DFT results

Within DFT-PBEsol, SnGeSi<sub>6</sub> (Cm) is found to have a calculated minimum direct band gap of 0.472 eV.
Al5PAs4 (R3m) (on the lattice of Ga5PAs4) was studied in DFT-HSE06, where its calculated minimum direct band gap equals 2.884 eV.
Within optB88-vdW, double perovskite Sr2AlTaO6 (Fm-3m) is found to have a calculated minimum direct band gap of 3.713 eV.
Within DFT-HSE06, MgZnTh2N4 (Pmm2) is found to have a calculated minimum direct band gap of 1.518 eV.
Within HSEsol+SOC, CdPbGeO<sub>4</sub> (Pmc2<sub>1</sub>) (-0.8% equibiaxial strain in (100)) (remark: doubtful) is found to have a calculated minimum direct band gap of 0.405 eV.
Sc<sub>2</sub>Ga<sub>2</sub>AlN<sub>5</sub> (R3m) was studied in DFT-HSE06, where its calculated minimum direct band gap equals 3.587 eV.
Within DFT-HSE06, ordered Ba₀.₅Sr₀.₅HfO₃ (Imm2) is found to have a calculated minimum direct band gap of 5.555 eV.
Within GW (G0W0@r2SCAN), zirconium(IV) sulfide (ZrS<sub>2</sub>) (R-3m) (-0.5% equibiaxial strain in (0001)) is found to have a calculated minimum direct band gap of 2.595 eV.